Computed values

Ag3Ca2 (#71) by PET-OMat-S (machine-learned potential) (remark: without LO-TO splitting) → highest-frequency Γ mode without LO–TO splitting 181 cm^-1
AlAgPdHf (#216) by HSE06 (remark: without LO-TO splitting) → highest-frequency Γ mode without LO–TO splitting 222 cm^-1
IrTi2Si3 (#123) by PET-OMat-S (machine-learned potential) (remark: without LO-TO splitting) → highest-frequency Γ mode without LO–TO splitting 404 cm^-1
Sn2InNi3 (#191), (0001) in-plane biaxial strain of -1.5% by PBEsol (remark: without LO-TO splitting) → highest-frequency Γ mode without LO–TO splitting 270 cm^-1
Mo2TiTa (#65) by PBEsol (remark: without LO-TO splitting) → highest-frequency Γ mode without LO–TO splitting 241 cm^-1
AuBa2As (#166) by r2SCAN (remark: without LO-TO splitting) → highest-frequency Γ mode without LO–TO splitting 127 cm^-1
AlWNbTi (#99), under 5 GPa by HSE06 (remark: without LO-TO splitting) → highest-frequency Γ mode without LO–TO splitting 329 cm^-1
HgSrO2 (#194) by PBEsol (remark: without LO-TO splitting) → highest-frequency Γ mode without LO–TO splitting 717 cm^-1